Calculated properties

Sc2Te [C2/m] by DFT-LDA => N(E) within ~0.4 eV of EF 1.047 states/eV per atom
Y8P3S4 [C2/m] by r²SCAN+SOC => N(E) within ~0.4 eV of EF 0.351 states/eV per atom